According to r2SCAN+rVV10, neutral antisite Re on the Nb sublattice (Re(Nb)) (site 2 of 2) in Nb2ReSe8W in Pmm2, No. 25 (vs. pure elements, 24 atoms/cell) has a ΔEf of 1.14 eV.